{"formula": "Al2YLuO6", "sg": "#51", "case": "Pmma ordering, 67% unlike pairs", "xc": "DFT-r2SCAN", "electron effective mass m* [m₀]": 0.78}
{"formula": "LiScF4", "sg": "#166", "xc": "PW91", "remark": "doubtful", "electron effective mass m* [m₀]": 8.62}
{"formula": "ZnCdMg2S4", "sg": "#6", "xc": "PBE+D3+SOC", "electron effective mass m* [m₀]": 0.22}
{"formula": "CaCl2", "case": "nanosheet, +1.5% in-plane uniaxial strain perpendicular to the shortest lattice vector", "xc": "DFT-PBEsol", "remark": "doubtful", "electron effective mass m* [m₀]": 0.96}
{"formula": "LiAuClI", "sg": "Pmm2", "xc": "DFT-PBEsol", "electron effective mass m* [m₀]": 0.27}
{"formula": "CrBr3", "sg": "R-3", "xc": "r²SCAN+rVV10", "remark": "doubtful", "electron effective mass m* [m₀]": 2.05}
{"formula": "LaYO3", "sg": "P-3m1", "case": "+1.6% biaxial strain in the (0001) plane", "xc": "r²SCAN+D3(BJ)", "electron effective mass m* [m₀]": 1.01}
{"formula": "AlGaScN3", "sg": "#107", "xc": "PW91", "remark": "doubtful", "electron effective mass m* [m₀]": 0.26}
{"formula": "Sb2STe2", "case": "sheet, +2.4% biaxial strain in its plane", "xc": "PW91", "electron effective mass m* [m₀]": 0.16}
{"formula": "As3Ga2AlN6", "sg": "#8", "xc": "DFT-PBEsol", "remark": "doubtful", "electron effective mass m* [m₀]": 0.39}
{"formula": "α-Bi2SeO5", "case": "-4.5% biaxial (100) strain at constant perpendicular cell length", "xc": "r²SCAN+D4", "electron effective mass m* [m₀]": 0.71}
{"formula": "TiO2", "sg": "#154", "case": "+2.4% (11-20) biaxial strain", "xc": "DFT-PBEsol", "remark": "doubtful", "electron effective mass m* [m₀]": 1.15, "experiment": "unstrained TiO2 (anatase, I41/amd): electron mass 1 m_e (single crystal)"}